Within r²SCAN on HSE06 geometries, Zn_{Si} in α-quartz silica (charge -1, spin 1/2, about C2 symmetry, nucleus: O with 2 Si at 1.61 to 1.62 Å, 2.69 Å from the atom with the most spin, mean of 2 alike) (remark: in a test radical the isotropic part was over 25% off the all-electron value) is found to have an isotropic ¹⁷O hyperfine coupling a of -1.23 MHz and an axial ¹⁷O hyperfine coupling b (A∥ = a + 2b) of -1.66 MHz.